Calculated properties

Q: What does optPBE-vdW give for P substituting for As in Zr3CAs [Cmcm] (1 in 6)?
A: The density of electronic states g(E) within roughly 0.4 eV on either side of the Fermi level is 0.451 states/eV per atom.

Task: estimate the PBEsol result for Y4Co2Pd [C2/m].
Answer: density of electronic states g(E) within roughly 0.4 eV on either side of the Fermi level 0.627 states/eV per atom

Task: estimate the r2SCAN result for Ba2PdCu3Sb4 [P-4m2] (remark: doubtful).
Answer: density of electronic states g(E) within roughly 0.4 eV on either side of the Fermi level 0.370 states/eV per atom

Task: estimate the PBEsol result for a neutral Nb vacancy (site 1 of 5) in Nb14MoRh [P4/mmm] (32-atom cell).
Answer: density of electronic states g(E) within roughly 0.4 eV on either side of the Fermi level 1.095 states/eV per atom

Q: What does GFN1-xTB (tight binding) give for Sb substituting for Se (next to 3 Nb) in NbMoS2Se2 [P3m1] (1 in 8) (remark: doubtful: it relaxed to a cell whose proportions differ from the given one's by over 8%)?
A: The density of electronic states g(E) within roughly 0.4 eV on either side of the Fermi level is 0.625 states/eV per atom.

Task: estimate the HISS result for TiPt7 intermetallic [#12].
Answer: density of electronic states g(E) within roughly 0.4 eV on either side of the Fermi level 0.571 states/eV per atom

Task: estimate the r2SCAN result for Zn substituting for Si in MoNi2Si2 [P4/mbm] (1 in 12).
Answer: density of electronic states g(E) within roughly 0.4 eV on either side of the Fermi level 0.431 states/eV per atom

Q: What does PBEsol give for V_In⁰ in Sc3Pt4In intermetallic [#166] (32-atom supercell)?
A: The density of electronic states g(E) within roughly 0.4 eV on either side of the Fermi level is 0.522 states/eV per atom.

Q: What does GAM give for cubic Nb3Sn?
A: The density of electronic states g(E) within roughly 0.4 eV on either side of the Fermi level is 1.172 states/eV per atom.

Q: What does r2SCAN+SOC give for Au2Ag intermetallic [#139]?
A: The density of electronic states g(E) within roughly 0.4 eV on either side of the Fermi level is 0.268 states/eV per atom.

Task: estimate the HISS result for Sr2CaAg2 [P4/mbm].
Answer: density of electronic states g(E) within roughly 0.4 eV on either side of the Fermi level 0.559 states/eV per atom

Task: estimate the r2SCAN-L result for the strontium calcium zirconium nitride Sr3CaZr4N8 [#12].
Answer: density of electronic states g(E) within roughly 0.4 eV on either side of the Fermi level 0.182 states/eV per atom

Task: estimate the BLYP result for Cu_Co in La3CoSn intermetallic [#221] (site fraction 1/8).
Answer: density of electronic states g(E) within roughly 0.4 eV on either side of the Fermi level 0.757 states/eV per atom

Task: estimate the PBEsol result for HfTiS2 [Imm2].
Answer: density of electronic states g(E) within roughly 0.4 eV on either side of the Fermi level 0.221 states/eV per atom and mixing enthalpy with respect to P-6m2 TiS and P-6m2 HfS 18.91 meV atom⁻¹

Task: estimate the PBEsol result for Al_Zn in As2CuO2Y2Zn [#115] (site fraction 1/4).
Answer: density of electronic states g(E) within roughly 0.4 eV on either side of the Fermi level 0.185 states/eV per atom

Q: What does r2SCAN give for a neutral Ni vacancy (site 1 of 5) in FePt3Ni8 [P2/m] (24-atom cell)?
A: The density of electronic states g(E) within roughly 0.4 eV on either side of the Fermi level is 0.981 states/eV per atom, the spin polarization near EF is -66.41 %, the total spin magnetic moment of the cell is 20.88 μB and the largest local spin magnetic moment μ_spin is 3.337 μB.

Task: estimate the rVV10 result for Fe_Ti in SeTe3TiZr [#6] (25% Fe-doped).
Answer: density of electronic states g(E) within roughly 0.4 eV on either side of the Fermi level 0.514 states/eV per atom, spin polarization near EF -12.97 %, total spin magnetic moment of the cell 1.508 μB and largest local spin magnetic moment μ_spin 1.779 μB

Task: estimate the LDA result for the scandium cobalt titanium silicide ScCoTiSi2 [#12].
Answer: density of electronic states g(E) within roughly 0.4 eV on either side of the Fermi level 0.676 states/eV per atom

Q: What does AM05 give for 1T-S2V?
A: The density of electronic states g(E) within roughly 0.4 eV on either side of the Fermi level is 0.650 states/eV per atom, the spin polarization near EF is 3.59 % and the largest local spin magnetic moment μ_spin is 0.345 μB.

Q: What does r2SCAN give for YPd6Al [P4/mmm]?
A: The density of electronic states g(E) within roughly 0.4 eV on either side of the Fermi level is 0.618 states/eV per atom.

Q: What does AM05 give for C_N⁰ (next to 4 Ta) in C2N2NbTa3 [#156] (32-atom supercell)?
A: The density of electronic states g(E) within roughly 0.4 eV on either side of the Fermi level is 0.578 states/eV per atom.

Task: estimate the HLE17 result for B2 RuTi (remark: doubtful: the average over energy may be far from the value at the Fermi level itself, and can even change the other way).
Answer: density of electronic states g(E) within roughly 0.4 eV on either side of the Fermi level 0.514 states/eV per atom

Task: estimate the HSE06 result for Hf4O [Pm-3m].
Answer: density of electronic states g(E) within roughly 0.4 eV on either side of the Fermi level 0.510 states/eV per atom

Task: estimate the PBEsol result for Co3Ni5 intermetallic [#10].
Answer: density of electronic states g(E) within roughly 0.4 eV on either side of the Fermi level 1.172 states/eV per atom, spin polarization near EF -65.73 % and largest local spin magnetic moment μ_spin 1.716 μB

Task: estimate the MS-B86bl result for the tantalum niobium molybdenum carbide TaNbMo2C2 [#156].
Answer: density of electronic states g(E) within roughly 0.4 eV on either side of the Fermi level 0.373 states/eV per atom

Q: What does r2SCAN+D3(BJ) give for Ta_Ge in scandium germanide Sc5Ge3 [#193] (site fraction 1/12)?
A: The density of electronic states g(E) within roughly 0.4 eV on either side of the Fermi level is 0.637 states/eV per atom.

Q: What does WC give for the yttrium boride YB6 [#221]?
A: The density of electronic states g(E) within roughly 0.4 eV on either side of the Fermi level is 0.125 states/eV per atom.

Task: estimate the HSE06 result for Au_Mn in L21 Co2MnSi (site fraction 1/8).
Answer: density of electronic states g(E) within roughly 0.4 eV on either side of the Fermi level 0.208 states/eV per atom, total spin magnetic moment of the cell 40 μB and largest local spin magnetic moment μ_spin 3.544 μB

Q: What does r2SCAN-L give for Ni_Al⁰ in MgNi2Al intermetallic [#225] (32-atom supercell)?
A: The density of electronic states g(E) within roughly 0.4 eV on either side of the Fermi level is 0.607 states/eV per atom.

Q: What does PBEsol give for In_Zn⁰ in Ag3Zn3In intermetallic [#176] (28-atom supercell)?
A: The density of electronic states g(E) within roughly 0.4 eV on either side of the Fermi level is 0.227 states/eV per atom.

Q: What does r2SCAN give for Sn_Bi in Cs3Bi2 intermetallic [#15] (25% Sn-doped)?
A: The density of electronic states g(E) within roughly 0.4 eV on either side of the Fermi level is 0.842 states/eV per atom.

Q: What does r2SCAN+D3(BJ) give for Pd_Pt in MgIrPtZn intermetallic [#216] (site fraction 1/8)?
A: The density of electronic states g(E) within roughly 0.4 eV on either side of the Fermi level is 0.273 states/eV per atom.